Computed values

alpha-quartz-type BAsO$_4$, arsenic-on-boron antisite defect (As$_{\mathrm{B}}$), at the defect's most favorable μ limit | r²SCAN with HSE06 band edges (remark: further charges may be stable) | formation energy with Fermi level in mid gap 2.17 eV
Y$_2$Mo$_3$O$_{12}$ (space group P-42$_1$m), yttrium self-interstitial (Y$_{\mathrm{i}}$) | r²SCAN with HSE06 band edges | transition level above valence band (+3/+2) 3.56 eV | transition level below conduction band (+3/+2) 1.47 eV | transition level above valence band (+2/+1) 4.29 eV | transition level below conduction band (+2/+1) 0.73 eV | transition level above valence band (+1/0) 4.35 eV | transition level below conduction band (+1/0) 0.67 eV
cubic SmPt4In (space group F-43m, no. 216), (110) surface, SmPt2In termination above 2 Pt | r2SCAN meta-GGA | work function 3.68 eV
Ge$_2$SiAs$_3$ (space group C2/m), arsenic vacancy defect (v$_{\mathrm{As}}$), site multiplicity 4, Wyckoff letter i, coordinates 0.34, 0, 0.95 | r²SCAN+rVV10 with HSE06 band edges | unpaired electrons (charge 0) 1 | unpaired electrons (charge -2) 1
2H-AgCoO2 (space group P63/mmc), (11-20) surface, ending in AgCoO2 over AgCoO2, from the bulk band edges | HSE06 hybrid DFT | ionization potential 6.06 eV
GaAs, interstitial manganese (Mn$_{\mathrm{i}}$) diffusion, zinc-blende, charge state +1, unpaired electrons: 4 | HSE06 hybrid DFT | migration barrier (in all three dimensions) 0.33 eV
Ta$_2$O$_5$(100) surface (space group Pbam), outermost layer O, subsurface Ta, from the bulk band edges | HSE06 hybrid DFT | electron affinity 3.45 eV [experiment: Ta2O5 (phase not stated): electron affinity = 3.3 eV]
Y$_6$SeO$_{12}$ (space group R-3), chlorine substitutional on oxygen (Cl$_{\mathrm{O}}$), 18f position, fractional coordinates 0.04, 0.18, 0.89, with the compound's decomposition products as reservoirs | r²SCAN with HSE06 band edges | formation energy with Fermi level at valence band top (charge +1) 0.64 eV | formation energy with Fermi level at valence band top (charge 0) 3.07 eV | formation energy with Fermi level at valence band top (charge -1) 5.03 eV
SrCuPS$_4$(112) surface (space group I-4), outermost layer S, subsurface SrCuP and, on the other side, outermost layer S, subsurface 2 S | r²SCAN+rVV10 | mean surface energy 0.26 J/m² | mean tensile surface stress averaged over directions 0.2 N/m
Ba$_4$SrCa$_8$(10-11) surface (space group R-3m), outermost layer Ba, subsurface Ca, Ca, Ba, Ca, Ca, Ba, Ca and Ca | r2SCAN meta-GGA | work function 2.44 eV
ordered Hg$_{0.75}$Zn$_{0.25}$S (space group P-43m), sulfur-on-mercury antisite defect (S$_{\mathrm{Hg}}$) | r²SCAN+rVV10 with HSE06 band edges | zero phonon line (hole capture at charge 0) 0.55 eV | relaxation energy (hole capture at charge 0) 0.36 eV
Mg$_3$VO$_4$(010) surface (space group Cmmm), outermost layer MgVO$_2$, subsurface Mg$_2$O$_2$, from the bulk band edges | HSE06 hybrid DFT | ionization potential 2.73 eV
ZrTiInN(10-11) surface (space group P-3m1), outermost layer In, subsurface Ti and N | r2SCAN meta-GGA | work function 3.96 eV
LaIr2Si2 (space group P4/nmm), neutral Ir vacancy, site 2c at 0.25 0.25 0.63, Ir-rich | r2SCAN meta-GGA | defect formation energy 2.32 eV
InP$_4$N$_7$(100) surface (space group Pmn2$_1$), outermost layer P, subsurface N, from the bulk band edges | r2SCAN meta-GGA | ionization potential 6.53 eV
beta-SnS, interstitial hydrogen (H$_{\mathrm{i}}$) | HSE06 hybrid DFT (remark: By its imaginary polar vibration the perfect crystal would distort at 0 K, and these numbers are for the undistorted form) | transition level above valence band (+1/0) 0.56 eV | transition level below conduction band (+1/0) 0.00 eV
Cd$_2$SnGeP$_4$ (space group I-4), tin-on-cadmium antisite defect (Sn$_{\mathrm{Cd}}$), Wyckoff 2a (0, 0, 0), at the chemical potential limit that most favors the defect | r²SCAN with HSE06 band edges (remark: further charges may be stable) | formation energy with Fermi level in mid gap 0.54 eV
CuAu-I ordered In$_{0.5}$Ga$_{0.5}$As (space group P-4m2), beryllium substitutional on gallium (Be$_{\mathrm{Ga}}$), ordered alloy structure | HSE06 hybrid DFT | net spin moment (charge -1) 0 μB
Mn$_2$TaAl(100) surface (space group Fm-3m), outermost layer 2 Mn, subsurface TaAl and, on the other side, outermost layer TaAl, subsurface 2 Mn | r2SCAN meta-GGA | mean surface energy 2.11 J/m² | mean tensile surface stress averaged over directions 2.8 N/m
Ba6In5N (space group R-3c), (0001) surface, ending in half a plane of N over In | r2SCAN meta-GGA | tensile surface stress averaged over directions -0.1 N/m
RuSbTe(001) surface (space group P2$_1$), outermost layer Te, subsurface Sb, from the bulk band edges | r2SCAN meta-GGA | ionization potential 4.77 eV
2H-WSe$_2$ (space group P6$_3$/mmc), ruthenium substitutional on tungsten (Ru$_{\mathrm{W}}$) | HSE06 hybrid DFT | transition level above valence band (+1/0) 0.48 eV | transition level below conduction band (+1/0) 1.04 eV | transition level above valence band (0/-1) 1.38 eV | transition level below conduction band (0/-1) 0.14 eV
Ba$_2$MgAs$_2$ (space group Cmc2$_1$), barium self-interstitial (Ba$_{\mathrm{i}}$) | HSE06 hybrid DFT (remark: further charges may be stable) | transition level above valence band (+2/+1) 1.31 eV | transition level below conduction band (+2/+1) 0.15 eV
CuPt-ordered In$_{0.5}$Ga$_{0.5}$P (space group R3m), gallium vacancy defect (v$_{\mathrm{Ga}}$) | HSE06 hybrid DFT | transition level above valence band (+1/0) 0.89 eV | transition level below conduction band (+1/0) 0.60 eV